Within r²SCAN, HfZrIr2Sb2 [P-4m2] is found to have a formation energy per atom of -1.08 eV per atom.